First-principles data

* orthorhombic VZrP [#62], neutral vanadium monovacancy, 24-atom host supercell: DFT (PBEsol) density of states within about 0.4 eV of the Fermi level 0.528 states/eV per atom
* NaBiH6 [R-3], Sn substituting for Bi, 1 in 4: PBE+D3 density of states within about 0.4 eV of the Fermi level 0.164 states/eV per atom
* rhombohedral Nb2CAl [#166]: DFT (PBE) density of states within about 0.4 eV of the Fermi level 0.553 states/eV per atom
* NbW2MoS8 [P-6m2], P substituting for S (site 1 of 4), 1 in 24: GFN1-xTB (tight binding) density of states within about 0.4 eV of the Fermi level 0.363 states/eV per atom
* trigonal Mn2CaSb2 [#164], neutral Ca-on-Sb antisite, (0001) biaxial strain ε = -2.4% (indexed on the ordered crystal's axes), 30 atoms per cell: DFT (PBEsol) (remark: doubtful) density of states within about 0.4 eV of the Fermi level 0.584 states/eV per atom, spin polarisation near the Fermi level 5.53 %
* hexagonal MoZrN2 [#174], neutral Zr monovacancy (3-fold site), 36-atom host supercell: DFT (PBEsol) density of states within about 0.4 eV of the Fermi level 0.251 states/eV per atom
* rhombohedral Sn4C3Ge [#160], neutral C self-interstitial, 32-atom host supercell: r2SCAN meta-GGA density of states within about 0.4 eV of the Fermi level 0.144 states/eV per atom
* orthorhombic ordered Ta0.5Nb0.5C [#51], Sn-for-Nb substitution, sublattice concentration 1/8: RPBE density of states within about 0.4 eV of the Fermi level 0.381 states/eV per atom
* tetragonal YB2C2 [#127]: DFT-LDA density of states within about 0.4 eV of the Fermi level 0.167 states/eV per atom
* monoclinic NiCo2Si6 [#12], neutral Ni monovacancy, 36-atom host supercell: DFT (PBE) density of states within about 0.4 eV of the Fermi level 0.272 states/eV per atom
* SnPtSe4 [P-3m1], Bi substituting for Pt, 1 in 4: DFT-LDA density of states within about 0.4 eV of the Fermi level 0.318 states/eV per atom
* trigonal NbTaC [#156], neutral Ta self-interstitial, 27-atom host supercell: r2SCAN meta-GGA density of states within about 0.4 eV of the Fermi level 0.341 states/eV per atom
* HfTi [C2/m]: DFT-LDA density of states within about 0.4 eV of the Fermi level 1.232 states/eV per atom
* orthorhombic ZnAgPt2 [#47], neutral Zn monovacancy, in-plane biaxial strain of +1%, (100)-oriented ({100} in the tetragonal setting), supercell size 32 atoms: DFT (PBEsol) density of states within about 0.4 eV of the Fermi level 0.468 states/eV per atom
* cubic actinium dihydride [#225]: optB88-vdW density of states within about 0.4 eV of the Fermi level 0.296 states/eV per atom
* tetragonal IrLaSi3 [#107]: r2SCAN meta-GGA density of states within about 0.4 eV of the Fermi level 0.285 states/eV per atom